When CuAlSeS (I212121) is calculated with strained cells' stresses (r2SCAN), the P-wave modulus M as provided to AMSET is 127 GPa.

We ran strained cells' stresses (r2SCAN) on MgZnSi2As4 (I-4) (temperature: 600, bands: hse06, carriers: holes, doping: 19) and found that its P-wave modulus M as provided to AMSET is 122 GPa.

When ZnBeSe2 (I-42d) is calculated with strained cells' stresses (r2SCAN+rVV10), the P-wave modulus M as provided to AMSET is 130 GPa.

When BiInS3 (P21/m) (temperature: 600, bands: hse06, carriers: electrons, doping: 19) is calculated with strained cells' stresses (r2SCAN+rVV10), the P-wave modulus M as provided to AMSET is 71 GPa.

We ran strained cells' stresses (r2SCAN) on CaPo (Fm-3m) (temperature: 300, bands: hse06, carriers: holes, doping: 19) and found that its P-wave modulus M as provided to AMSET is 66 GPa.

We ran strained cells' stresses (r2SCAN) on chalcopyrite cadmium germanium phosphide (temperature: 600, bands: hse06, carriers: electrons, doping: 19) and found that its P-wave modulus M as provided to AMSET is 126 GPa.

When Sr3SbBO3 (P63/mmc) is calculated with strained cells' stresses (r2SCAN+rVV10), the P-wave modulus M as provided to AMSET is 113 GPa.

We ran strained cells' stresses (r2SCAN+rVV10) on Ba3AsP2 (P-62m) and found that its P-wave modulus M as provided to AMSET is 64 GPa.

When Cu2InGaTeS3 (P1) is calculated with strained cells' stresses (r2SCAN), the P-wave modulus M as provided to AMSET is 107 GPa.

When In3GaO6 (R-3) is calculated with strained cells' stresses (r2SCAN), the P-wave modulus M as provided to AMSET is 273 GPa.

We ran strained cells' stresses (r2SCAN+rVV10) on CdI2-type SiS2 (P-3m1) and found that its P-wave modulus M as provided to AMSET is 89 GPa.

When antiperovskite Ca3BiN (Pm-3m) is calculated with strained cells' stresses (r2SCAN), the P-wave modulus M as provided to AMSET is 128 GPa.

We ran strained cells' stresses (r2SCAN+D4) on AuSbS (Pca21) and found that its P-wave modulus M as provided to AMSET is 54 GPa.

We ran strained cells' stresses (r2SCAN+rVV10) on Sr2SeS (R-3m) and found that its P-wave modulus M as provided to AMSET is 95 GPa.

When BaMg2Sb2 (P-3m1) is calculated with strained cells' stresses (r2SCAN+rVV10), the P-wave modulus M as provided to AMSET is 78 GPa.

We ran strained cells' stresses (r2SCAN+rVV10) on Mg3CdO4 (Pmn21) and found that its P-wave modulus M as provided to AMSET is 176 GPa.

When SnSi2Te6 (C2/c) is calculated with strained cells' stresses (r2SCAN+rVV10), the P-wave modulus M as provided to AMSET is 36 GPa.

When γ-dicalcium silicate is calculated with strained cells' stresses (r2SCAN), the P-wave modulus M as provided to AMSET is 169 GPa.

We ran strained cells' stresses (r2SCAN+rVV10) on Ga2GeS (I-42d) and found that its P-wave modulus M as provided to AMSET is 119 GPa.

When Mg3ZnSe4 (Pmn21) (temperature: 900, bands: hse06, carriers: holes, doping: 19) is calculated with strained cells' stresses (r2SCAN+rVV10), the P-wave modulus M as provided to AMSET is 79 GPa.

We ran strained cells' stresses (r2SCAN+U) on Ba3SrMo4O16 (P-4) (temperature: 900, bands: hse06, carriers: electrons, doping: 19) and found that its P-wave modulus M as provided to AMSET is 102 GPa.

When Cu2InBSe4 (I-4) is calculated with strained cells' stresses (r2SCAN), the P-wave modulus M as provided to AMSET is 118 GPa.

When Zn2Sn2Sb3P (C2) is calculated with strained cells' stresses (r2SCAN+rVV10), the P-wave modulus M as provided to AMSET is 96 GPa.

We ran strained cells' stresses (r2SCAN) on skutterudite Sn3Ir2S3 and found that its P-wave modulus M as provided to AMSET is 203 GPa.

When TlTeI3 (P1) is calculated with strained cells' stresses (r2SCAN+rVV10), the P-wave modulus M as provided to AMSET is 20 GPa.

We ran strained cells' stresses (r2SCAN+rVV10) on GeS2 (P42/nmc) (temperature: 300, carriers: holes, doping: 19) and found that its P-wave modulus M as provided to AMSET is 60 GPa.

When Ag2GaBSe4 (I-4) is calculated with strained cells' stresses (r2SCAN), the P-wave modulus M as provided to AMSET is 86 GPa.

When Mg3TeSe2 (Cc) is calculated with strained cells' stresses (r2SCAN+rVV10), the P-wave modulus M as provided to AMSET is 67 GPa.

We ran strained cells' stresses (r2SCAN) on delafossite copper gallium oxide and found that its P-wave modulus M as provided to AMSET is 263 GPa.

We ran strained cells' stresses (r2SCAN+rVV10) on chalcopyrite LiInTe2 (I-42d) and found that its P-wave modulus M as provided to AMSET is 43 GPa.

When MgHgSe2 (I-42d) (temperature: 300, bands: hse06, carriers: holes, doping: 19) is calculated with strained cells' stresses (r2SCAN+rVV10), the P-wave modulus M as provided to AMSET is 71 GPa.

When Ba3CeTe7 (Imm2) is calculated with strained cells' stresses (r2SCAN+rVV10), the P-wave modulus M as provided to AMSET is 52 GPa.